Simulation summary

Compound & Symmetry & Theory & Result \\
\hline
Ca$_2$NiIr$_4$Ge$_3$ (calcium nickel iridium germanide) & #115 & r²SCAN & ⟨q$_{Bader}$⟩(Ca) 1.44 e; ⟨q$_{Bader}$⟩(Ni) 0.08 e; ⟨q$_{Bader}$⟩(Ir) -1.01 e; ⟨q$_{Bader}$⟩(Ge) 0.36 e \\
intermetallic LaRhCuGa$_2$ & #129 & r²SCAN & ε$_1$ at 633 nm -8.3; imaginary part of the relative permittivity at 633 nm 22 \\